Calculated properties

| crystal | space group | system | functional | remark | result |
|---|---|---|---|---|---|
| amorphous InGaZnO4 of low density (5.53 g/cm³) | - | In atom (neighbours O at 2.10, 2.13, 2.13, 2.14 and 2.18 Å; nearest metal Zn at 2.96 Å; 5.89 Å from the defect) at an O vacancy holding one H (charge 0; as H on metal; the missing O was bonded to 2 In and 1 Ga; nearest metals Ga at 1.7 Å, In at 2.6 Å, Ga at 2.9 Å, Zn at 3.2 Å and Ga at 3.5 Å) | LAK on r2SCAN geometries | a learned potential made the glass; it may ionize in a larger cell; this form is never the stable one in HSE06 | s-projected atomic spin population (PAW sphere) 0.007 electrons; spin-up minus spin-down p occupancy of the atom's PAW sphere 0.000 electrons; local d spin magnetization in the PAW sphere 0.000 electrons |
| AlCl3 adsorbed on amorphous HfO2 with 6.7 F per nm² | - | coverage 0.84 per nm², intact | HSE06-D3//r2SCAN+rVV10 | not checked against measurements; one small patch, and a learned potential made the glass; counts from the monomer, though the vapour can be largely dimers; the surface is metastable, as it has a lower form | E_ads (negative for stable adsorption) -2.40 eV |
| interface between SiO2 and Si(001) in model 3 | - | Si dangling bond (backed by three Si, a centre of the Pb family) with B in place of the Si near the interface, 0.9 Å into the Si from interface 1 | hybrid DFT (HSE06) | one site in one model; shallow levels aren't counted | ground-state charge state in the p-type limit (EF at the Si VBM) 0.00 e; stable charge state with the Fermi level at the conduction band minimum of Si -1 e |
| Ni3Si | Pm-3m | interstitial O, most stable site, O next to 1 Si and 3 Ni, O taken from O2 gas | r2SCAN+rVV10 on rescaled r2SCAN geometries | not checked against measurements | dissolution energy neglecting zero-point vibrations 0.94 eV; dissolution energy with r2SCAN zero-point correction 1.01 eV |
| α-phase AlF3(11-20) | - | ligand transfer F* + TiCl4 → Cl* + TiFCl3, which hands Cl to a top Al atom (originally bonded to 5 F), 1.39 nm² cell | r2SCAN+rVV10 | not checked against measurements; a ligand has nearly transferred in the adsorbed state | E_ads of the reactant prior to reaction (more negative = stronger binding) -1.59 eV |
| TaF5·(CH3)2NNH2 adduct preceding gas-phase protolysis to Ta(CH3N(CH3)NH)F4 and HF | - | singlet | ωB97X-D3(BJ) | - | Ta-F internuclear distance for the bond broken in going from reactants to products 1.90 Å; Ta-F Mayer bond order (bond broken by the reaction) 0.95; H-N internuclear distance for the bond broken in going from reactants to products 1.02 Å; H-N Mayer bond order (bond broken by the reaction) 0.97; Ta-N internuclear distance for the bond formed in going from reactants to products 2.34 Å; Mayer bond order of the Ta–N bond formed in the reaction 0.48 |
| F/NH-terminated amorphous Si3N4 (4.3 F nm⁻², 4.3 NH nm⁻²) | - | reaction N-H* + SiMe3(NMe2) → N-SiMe3* + HNMe2 (SiMe3(NMe2) = (dimethylamino)trimethylsilane), 1.16 nm² cell | ωB97M-V//r2SCAN+rVV10 | r2SCAN+rVV10 missed its lab check on barriers; its edge-sharing tetrahedra may be unusually reactive; one patch of a glass that a learned potential made; the slab has a lower form | activation energy Ea referenced to the adsorbed state 1.13 eV; ΔE‡ relative to the separated reactants 0.31 eV |
| amorphous In-Zn oxide (In:Zn = 1:3) | - | In atom (with a share of the trapped electrons; neighbours O at 2.13, 2.15, 2.27 and 2.35 Å; nearest metal Zn at 2.70 Å; 6.16 Å from the defect) at interstitial H (charge -1; as a hydroxyl; nearest metals Zn at 2.4 Å, In at 2.5 Å, Zn at 2.6 Å, In at 2.6 Å and Zn at 2.8 Å) | DFT (r2SCAN) | not checked against measurements; a learned potential made the glass; metals trap two of the electrons, and in HSE06 such forms are almost never as stable as charge +1; includes a lasting rearrangement of the glass; without the cell's charged background, about 0.2 eV higher per unit of positive charge; with the core hole its sign may differ | In 1s binding energy shift in the initial-state approximation, relative to the In mean in the pristine film 0.12 eV; initial-state In 1s core-level binding energy shift relative to the same atom in the defect-free structure 0.06 eV |